Calculated properties

DFT (r2SCAN) run on InGaZnO4 (amorphous, low density, 5.53 g/cm³), Zn atom (neighbours O at 1.91, 1.91, 1.93 and 2.09 Å; nearest metal Zn at 2.87 Å; 2.53 Å from the defect) at interstitial H (charge 0; as H on metal; nearest metals Zn at 1.8 Å, In at 2.4 Å, Zn at 2.5 Å, In at 2.9 Å and Ga at 3.2 Å) (remark: a learned potential made the glass; the isotropic part lacks core polarization; this form is never the stable one in HSE06) finished: contact hyperfine coupling to the Zn-67 nucleus = -8.2 MHz, ⁶⁷Zn hyperfine tensor eigenvalue closest to zero = -7.6 MHz, ⁶⁷Zn hyperfine principal value (intermediate in magnitude) = -8.2 MHz, largest-magnitude principal value of the ⁶⁷Zn hyperfine tensor = -8.6 MHz